[r2SCAN on r2SCAN+rVV10 geometries] silicon on the hafnium sublattice at the 90-degree head-to-tail (011) domain wall in Pca21-phase Hf0.5Zr0.5O2, a twin that exchanges b and c, by the operation (a,c,b), cations ordered in planes that alternate along a, charge 0, defect at (0, 0, 0) of the non-polar parent's cell, one defect per 75 Å² of wall, wall moving with oxygen staying in its cation tetrahedron (remark: not checked against measurements; the wall slides freely from some places; only estimated from the clean wall's barrier): overall energy barrier for the domain wall to pass the defect, easier direction = 0.656 eV, overall energy barrier for the domain wall to pass the defect, harder direction = 0.657 eV
[r2SCAN+rVV10] Y substituting for Hf paired with an O vacancy at the 180° domain wall on (100) in polar orthorhombic (Pca2₁) HfO2, tetragonal mode preserved across the wall, polar layers in registry, charge state +1, defect pair at (0, 0, 0) and (0.25, -0.25, -0.25) in the nonpolar parent cell, 3-fold coordinated O site, one pair per 51 Å² of wall, wall motion with O remaining inside its cation tetrahedron (remark: not checked against measurements; the wall slides freely from some places; the fixed cell favours places midway through a step; depends on the cell's width; uncorrected for its images' field, which can attract the wall): overall energy barrier for the domain wall to pass the defect, easier direction = 0.808 eV, overall energy barrier for the domain wall to pass the defect, harder direction = 1.076 eV
[PBEsol on r2SCAN+rVV10 geometries] Mn in place of Ti at the head-to-tail 90° domain wall on (101) in tetragonal PbTiO3, charge 0, defect at (0.5, 0.5, 0.5) of the non-polar parent's cell, one defect per 89 Å² of wall (remark: not checked against measurements; a lower bound): overall energy barrier for the domain wall to pass the defect, easier direction = 0.122 eV, overall energy barrier for the domain wall to pass the defect, harder direction = 0.162 eV, barrier to domain-wall motion in the defect-free reference, same wall area = 0.047 eV
[PBEsol on r2SCAN+rVV10 geometries] Al in place of Hf paired with a vacancy of O at the 180° domain wall on (010) in polar orthorhombic (Pca21) HfO2, with the tetragonal pattern kept and the polar layers in register, charge +1, defect at (0, 0, 0) and (-0.25, -0.25, 0.25) of the non-polar parent's cell, 3-fold O site, one defect per 53 Å² of wall, wall moving with oxygen staying in its cation tetrahedron (remark: not checked against measurements; the wall slides freely from some places; uncorrected for its images' field, which can attract the wall): overall energy barrier for the domain wall to pass the defect, easier direction = 1.377 eV, overall energy barrier for the domain wall to pass the defect, harder direction = 1.412 eV
[HSE06 on r2SCAN+rVV10 geometries] Ta in place of Hf paired with N in place of O at the 180° domain wall on (010) in polar orthorhombic (Pca21) Hf0.5Zr0.5O2, with the tetragonal pattern kept and the polar layers in register, cations ordered in planes that alternate along c, charge 0, defect at (0, 0, 0) and (0.25, -0.25, 0.25) of the non-polar parent's cell, 3-fold O site, one defect per 53 Å² of wall, wall moving with oxygen staying in its cation tetrahedron (remark: not checked against measurements; the wall slides freely from some places): overall energy barrier for the domain wall to pass the defect, easier direction = 0.278 eV, overall energy barrier for the domain wall to pass the defect, harder direction = 0.689 eV
[PBEsol on r2SCAN+rVV10 geometries] Sc substituting for Al paired with an N vacancy at the 180° domain wall on (10-10) in wurtzite AlN, zigzag IDB*, defect charge +1 e, positions (0.333, 0.667, 0) and (-0.333, 0.333, 0) in fractions of the non-polar parent unit cell, 1 defect/185 Å² of domain wall, wall constrained to stay flat while moving (remark: not checked against measurements; the path didn't fully converge; uncorrected for its images' field, which can attract the wall): overall energy barrier for the domain wall to pass the defect, easier direction = 5.922 eV, overall energy barrier for the domain wall to pass the defect, harder direction = 5.929 eV
[PBEsol on r2SCAN+rVV10 geometries] polar orthorhombic Pca2₁ HfO2 with an O vacancy at the 180° domain wall on (100), with the tetragonal pattern reversed and the polar layers in register, charge 0, defect at (0.25, 0.75, 0.25) of the non-polar parent's cell, 3-fold O site, one defect per 51 Å² of wall, wall moving with oxygen crossing the cation plane (remark: not checked against measurements; the wall slides freely from some places): overall energy barrier for the domain wall to pass the defect, easier direction = 0.428 eV, overall energy barrier for the domain wall to pass the defect, harder direction = 0.453 eV
[LDA on r2SCAN+rVV10 geometries] co-substituted Si_Al–C_N pair at the 180° (11-20) DW in wurtzite-phase AlN, armchair inversion domain wall kept flat as it moves, net defect charge 0, positions (0.333, 0.667, 0) and (-0.333, 0.333, 0) in the non-polar parent unit cell, 107 Å² of wall per defect pair (remark: not checked against measurements): overall energy barrier for the domain wall to pass the defect, easier direction = 2.327 eV, overall energy barrier for the domain wall to pass the defect, harder direction = 2.361 eV, barrier to domain-wall motion in the defect-free reference, same wall area = 1.946 eV
[HSE06 on r2SCAN+rVV10 geometries] Si in place of Hf at the 180° domain wall on (010) in polar orthorhombic (Pca21) HfO2, with the tetragonal pattern kept and the polar layers in register, charge 0, defect at (0, 0, 0) of the non-polar parent's cell, one defect per 53 Å² of wall, wall moving with oxygen staying in its cation tetrahedron (remark: not checked against measurements; the wall slides freely from some places): overall energy barrier for the domain wall to pass the defect, easier direction = 1.129 eV, overall energy barrier for the domain wall to pass the defect, harder direction = 1.129 eV
[r2SCAN+rVV10] strontium substituted on the hafnium site at the 180° domain wall on (010) in ferroelectric Pca2_1 Hf0.5Zr0.5O2, tetragonal distortion pattern retained, polar layers in registry, cations ordered in alternating (001) planes, q = -2, defect at fractional coordinates (0, 0, 0) of the nonpolar parent, 53 Å² of wall per defect, wall migration without O atoms leaving their cation tetrahedra (remark: not checked against measurements; the wall slides freely from some places; uncorrected for its images' field, which can attract the wall): overall energy barrier for the domain wall to pass the defect, easier direction = 0.349 eV, overall energy barrier for the domain wall to pass the defect, harder direction = 0.399 eV
[PBEsol on r2SCAN+rVV10 geometries] polar orthorhombic Pca2₁ ZrO2 with an O vacancy at the 180° domain wall on (100), wall without tetragonal-mode reversal or polar-layer shift, moving with O kept inside its metal tetrahedron, one q = +2 defect per 51 Å² of wall, located at (0.25, 0.75, 0.25) in the non-polar parent cell, 3-fold O site (remark: not checked against measurements; the defect changes its form as the wall passes; a layer can be half reversed, so the wall's places are only nominal; the wall slides freely from some places; the fixed cell favours places midway through a step; depends on the cell's width; uncorrected for its images' field, which can attract the wall): overall energy barrier for the domain wall to pass the defect, easier direction = 0.693 eV, overall energy barrier for the domain wall to pass the defect, harder direction = 0.701 eV
[HSE06 on r2SCAN+rVV10 geometries] Y substituting for Hf paired with an O vacancy at the 180° domain wall on (010) in polar orthorhombic (Pca2₁) Hf0.5Zr0.5O2, tetragonal displacement pattern kept, polar layers unshifted, cations ordered on alternate (001) planes, +1 charge state, defect at (x, y, z) = (0, 0, 0) and (-0.25, -0.25, 0.25) of the nonpolar parent cell, 3-fold O site, areal defect density 1/(53 Å²) on the wall, which moves with no O leaving its cation tetrahedron (remark: not checked against measurements; the wall slides freely from some places; only estimated from the clean wall's barrier; uncorrected for its images' field, which can attract the wall): overall energy barrier for the domain wall to pass the defect, easier direction = 1.213 eV, overall energy barrier for the domain wall to pass the defect, harder direction = 1.259 eV
[r2SCAN on r2SCAN+rVV10 geometries] titanium substituted on the hafnium site at the 180° domain wall on (100) in ferroelectric Pca2_1 Hf0.5Zr0.5O2, with the tetragonal pattern reversed and the polar layers in register, cations ordered in planes that alternate along c, charge 0, defect at (0, 0, 0) of the non-polar parent's cell, one defect per 51 Å² of wall, wall moving with oxygen crossing the cation plane (remark: not checked against measurements; the wall slides freely from some places): overall energy barrier for the domain wall to pass the defect, easier direction = 0.235 eV, overall energy barrier for the domain wall to pass the defect, harder direction = 0.261 eV
[r2SCAN on r2SCAN+rVV10 geometries] Al in place of Hf paired with a vacancy of O at the 180° domain wall on (010) in polar orthorhombic (Pca21) Hf0.5Zr0.5O2, with the tetragonal pattern kept and the polar layers in register, cations ordered in planes that alternate along c, charge +1, defect at (0, 0, 0) and (-0.25, -0.25, 0.25) of the non-polar parent's cell, 3-fold O site, one defect per 53 Å² of wall, wall moving with oxygen staying in its cation tetrahedron (remark: not checked against measurements; the wall slides freely from some places; only estimated from the clean wall's barrier; uncorrected for its images' field, which can attract the wall): overall energy barrier for the domain wall to pass the defect, easier direction = 1.241 eV, overall energy barrier for the domain wall to pass the defect, harder direction = 1.373 eV
[r2SCAN+rVV10] Mg-on-Ti substitution at the (101) wall between head-to-tail 90° domains in tetragonal PbTiO3, -2 charge state, defect on the (0.5, 0.5, 0.5) site of the nonpolar parent phase's unit cell, one defect for every 89 Å² of wall (remark: not checked against measurements; the periodic cell distorts the wall's potential step; uncorrected for its images' field, which can attract the wall; a lower bound): overall energy barrier for the domain wall to pass the defect, easier direction = 0.198 eV, overall energy barrier for the domain wall to pass the defect, harder direction = 0.199 eV
[r2SCAN on r2SCAN+rVV10 geometries] Fe in place of Ti paired with a vacancy of O at the head-to-tail 90° domain wall on (101) in tetragonal PbTiO3, charge +1, defect at (0.5, 0.5, 0.5) and (1, 0.5, 0.5) of the non-polar parent's cell, one defect per 89 Å² of wall (remark: not checked against measurements; the periodic cell distorts the wall's potential step; uncorrected for its images' field, which can attract the wall; a lower bound): overall energy barrier for the domain wall to pass the defect, easier direction = 0.073 eV, overall energy barrier for the domain wall to pass the defect, harder direction = 0.587 eV
[r2SCAN+rVV10] substitutional Mg–Hf pair on Al sites at the 180° (21-30) domain wall of wurtzite AlN, kinked IDB*, kink spacing 2½ cells, migrating by kink motion, charge state 0, defect at fractional coordinates (0.333, 0.667, 0) and (-0.667, -0.333, 0) of the nonpolar parent cell, one defect per 82 Å² of wall (remark: not checked against measurements): overall energy barrier for the domain wall to pass the defect, easier direction = 1.153 eV, overall energy barrier for the domain wall to pass the defect, harder direction = 1.197 eV, barrier to domain-wall motion in the defect-free reference, same wall area = 1.025 eV
[LDA on r2SCAN+rVV10 geometries] nitrogen on the oxygen sublattice at the 90-degree head-to-tail (011) domain wall in Pca21-phase HfO2, a twin that exchanges b and c, by the operation (a,c,b), charge -1, defect at (0.25, 0.75, 0.75) of the non-polar parent's cell, 3-fold O site, one defect per 74 Å² of wall, wall moving with oxygen staying in its cation tetrahedron (remark: not checked against measurements; the periodic cell distorts the wall's potential step; the wall slides freely from some places; uncorrected for its images' field, which can attract the wall): overall energy barrier for the domain wall to pass the defect, easier direction = 0.230 eV, overall energy barrier for the domain wall to pass the defect, harder direction = 0.270 eV
[r2SCAN+rVV10] polar orthorhombic Pca2₁ Hf0.5Zr0.5O2 with an O vacancy at the 180° domain wall on (100), with the tetragonal pattern reversed and the polar layers in register, cations ordered in planes that alternate along c, charge +2, defect at (0.25, 0.75, 0.25) of the non-polar parent's cell, 3-fold O site, one defect per 51 Å² of wall, wall moving with oxygen crossing the cation plane (remark: not checked against measurements; the wall slides freely from some places; the top may be too high, as the path runs back on itself; a well on the path isn't counted; uncorrected for its images' field, which can attract the wall): overall energy barrier for the domain wall to pass the defect, easier direction = 1.224 eV, overall energy barrier for the domain wall to pass the defect, harder direction = 1.290 eV
[PBEsol on r2SCAN+rVV10 geometries] proton bound to O at the head-to-tail 90° domain wall on (011) in polar orthorhombic (Pca21) HfO2, a twin that exchanges b and c, by the operation (a,c,b), charge +1, defect at (0.25, 0.75, 0.75) of the non-polar parent's cell, 3-fold O site, one defect per 74 Å² of wall, wall moving with oxygen staying in its cation tetrahedron (remark: not checked against measurements; the periodic cell distorts the wall's potential step; the wall slides freely from some places; uncorrected for its images' field, which can attract the wall): overall energy barrier for the domain wall to pass the defect, easier direction = 0.379 eV, overall energy barrier for the domain wall to pass the defect, harder direction = 0.613 eV
[HSE06 on r2SCAN+rVV10 geometries] double Sc-for-Ga substitution, as a pair, at the (21-30)-plane 180° domain wall in wurtzite GaN, kinked IDB*, kink spacing 2½ cells, migrating by kink motion, charge state 0, defect at fractional coordinates (0.333, 0.667, 0) and (-0.333, 0.333, -0.5) of the nonpolar parent cell, one defect per 87 Å² of wall (remark: not checked against measurements): overall energy barrier for the domain wall to pass the defect, easier direction = 1.384 eV, overall energy barrier for the domain wall to pass the defect, harder direction = 1.389 eV, barrier to domain-wall motion in the defect-free reference, same wall area = 1.137 eV
[LDA on r2SCAN+rVV10 geometries] substitutional B–Sc pair on Al sites at the 180° (11-20) domain wall of wurtzite AlN, armchair inversion domain wall kept flat as it moves, net defect charge 0, positions (0.333, 0.667, 0) and (-0.667, -0.333, 0) in the non-polar parent unit cell, 107 Å² of wall per defect pair (remark: not checked against measurements): overall energy barrier for the domain wall to pass the defect, easier direction = 2.177 eV, overall energy barrier for the domain wall to pass the defect, harder direction = 2.177 eV, barrier to domain-wall motion in the defect-free reference, same wall area = 1.946 eV
[r2SCAN+rVV10] Ce in place of Hf at the 180° domain wall on (100) in polar orthorhombic (Pca21) Hf0.5Zr0.5O2, with the tetragonal pattern reversed and the polar layers in register, cations ordered in planes that alternate along c, charge 0, defect at (0, 0, 0) of the non-polar parent's cell, one defect per 51 Å² of wall, wall moving with oxygen crossing the cation plane (remark: not checked against measurements; the wall slides freely from some places): overall energy barrier for the domain wall to pass the defect, easier direction = 0.367 eV, overall energy barrier for the domain wall to pass the defect, harder direction = 0.414 eV
[PBEsol on r2SCAN+rVV10 geometries] Y substituting for Zr paired with an O vacancy at the 180° domain wall on (010) in polar orthorhombic (Pca2₁) ZrO2, tetragonal mode preserved across the wall, polar layers in registry, charge state +1, defect pair at (0, 0, 0) and (-0.25, -0.25, 0.25) in the nonpolar parent cell, 3-fold coordinated O site, one pair per 54 Å² of wall, wall motion with O remaining inside its cation tetrahedron (remark: not checked against measurements; the wall slides freely from some places; only estimated from the clean wall's barrier; uncorrected for its images' field, which can attract the wall): overall energy barrier for the domain wall to pass the defect, easier direction = 1.104 eV, overall energy barrier for the domain wall to pass the defect, harder direction = 1.138 eV